{"compound": "amorphous phase of InGaZnO₄ (270 K/ps quench)", "system": "O atom (bonded to 2 In and 1 Ga; 3.74 Å from the defect) at an O vacancy holding two H (charge +2; as one H on metal and a hydroxyl; the missing O was bonded to 1 In, 1 Ga and 2 Zn; nearest metals Ga at 1.8 Å, Zn at 2.1 Å, In at 2.3 Å, Zn at 2.5 Å and Zn at 3.3 Å)", "method": "r2SCAN", "remark": "such values missed their lab check; a learned potential made the glass", "quadrupole coupling C_Q of ¹⁷O [MHz]": 4.92, "field-gradient asymmetry η": 0.48}